compound & symmetry & system & functional & remark & result \\
\hline
monoclinic HfO2 & P21/c & F on O's site next to Sr on Hf's site, in its lowest form at each charge & r²SCAN & not checked against measurements & lowest principal value of the elastic dipole (positive if it expands the crystal) (charge -1, Fermi level at the valence band top) 12.3 eV; middle principal value of the elastic dipole (positive if it expands the crystal) (charge -1, Fermi level at the valence band top) 16.2 eV; highest principal value of the elastic dipole (positive if it expands the crystal) (charge -1, Fermi level at the valence band top) 24.0 eV \\
α-Al2O3 & R-3c & Y on Al's site next to Y on Al's site, in its lowest form at each charge & DD-r2SCAN & not checked against measurements & lowest principal value of the elastic dipole (positive if it expands the crystal) (charge 0) 27.0 eV; middle principal value of the elastic dipole (positive if it expands the crystal) (charge 0) 51.9 eV; highest principal value of the elastic dipole (positive if it expands the crystal) (charge 0) 54.0 eV \\
bixbyite In₂O₃ & - & pair made of Al incorporated on the In sublattice and Mo incorporated on the In sublattice, most stable configuration of each charge state & HSE06 & the supercell may bias an open shell's anisotropy; not checked against measurements & lowest principal value of the elastic dipole (positive if it expands the crystal) (charge +1, Fermi level at the valence band top) -18.6 eV; middle principal value of the elastic dipole (positive if it expands the crystal) (charge +1, Fermi level at the valence band top) -16.3 eV; highest principal value of the elastic dipole (positive if it expands the crystal) (charge +1, Fermi level at the valence band top) -14.9 eV \\
4H-SiC & P63mc & Ti on Si's site next to interstitial H, in its lowest form at each charge & HSE06 & not checked against measurements & lowest principal value of the elastic dipole (positive if it expands the crystal) (charge -1, Fermi level at the valence band top) 10.7 eV; middle principal value of the elastic dipole (positive if it expands the crystal) (charge -1, Fermi level at the valence band top) 10.7 eV; highest principal value of the elastic dipole (positive if it expands the crystal) (charge -1, Fermi level at the valence band top) 12.7 eV \\
AlN & - & pair made of O incorporated on the N sublattice and Sc incorporated on the Al sublattice, most stable configuration of each charge state & DD-r2SCAN & not checked against measurements & lowest principal value of the elastic dipole (positive if it expands the crystal) (charge -1, Fermi level at the valence band top) 9.9 eV; middle principal value of the elastic dipole (positive if it expands the crystal) (charge -1, Fermi level at the valence band top) 19.8 eV; highest principal value of the elastic dipole (positive if it expands the crystal) (charge -1, Fermi level at the valence band top) 22.1 eV \\
monoclinic ZrO₂ & - & pair made of Cl incorporated on the O sublattice and Ta incorporated on the Zr sublattice, most stable configuration of each charge state & r²SCAN & not checked against measurements & lowest principal value of the elastic dipole (positive if it expands the crystal) (charge -2, Fermi level at the valence band top) 1.2 eV; middle principal value of the elastic dipole (positive if it expands the crystal) (charge -2, Fermi level at the valence band top) 12.6 eV; highest principal value of the elastic dipole (positive if it expands the crystal) (charge -2, Fermi level at the valence band top) 26.8 eV \\
β-Ga₂O₃ & - & pair made of Be incorporated on the Ga sublattice and Ti incorporated on the Ga sublattice, most stable configuration of each charge state & HSE06 & not checked against measurements & lowest principal value of the elastic dipole (positive if it expands the crystal) (charge 0) -9.7 eV; middle principal value of the elastic dipole (positive if it expands the crystal) (charge 0) -7.2 eV; highest principal value of the elastic dipole (positive if it expands the crystal) (charge 0) -5.9 eV \\
diamond cubic Si & Fd-3m & B on Si's site next to Se on Si's site, in its lowest form at each charge & DD-r2SCAN & - & lowest principal value of the elastic dipole (positive if it expands the crystal) (charge +1, Fermi level at the valence band top) -7.6 eV; middle principal value of the elastic dipole (positive if it expands the crystal) (charge +1, Fermi level at the valence band top) -7.6 eV; highest principal value of the elastic dipole (positive if it expands the crystal) (charge +1, Fermi level at the valence band top) -3.7 eV \\
HfSiO₄ & I4₁/amd, no. 141 & pair made of F incorporated on the O sublattice and a Si-on-Hf antisite, most stable configuration of each charge state & r²SCAN & not checked against measurements & lowest principal value of the elastic dipole (positive if it expands the crystal) (charge -1, Fermi level at the valence band top) 9.4 eV; middle principal value of the elastic dipole (positive if it expands the crystal) (charge -1, Fermi level at the valence band top) 14.1 eV; highest principal value of the elastic dipole (positive if it expands the crystal) (charge -1, Fermi level at the valence band top) 16.6 eV \\
ZrHfO₄ & Pc, no. 7 & pair made of Y incorporated on the Hf sublattice and Y incorporated on the Zr sublattice, ordered phase of the alloy, minimum-energy defect configuration at each q & HSE06 & the pair may not be bound; not checked against measurements & lowest principal value of the elastic dipole (positive if it expands the crystal) (charge -2, Fermi level at the valence band top) 12.9 eV; middle principal value of the elastic dipole (positive if it expands the crystal) (charge -2, Fermi level at the valence band top) 20.1 eV; highest principal value of the elastic dipole (positive if it expands the crystal) (charge -2, Fermi level at the valence band top) 26.9 eV \\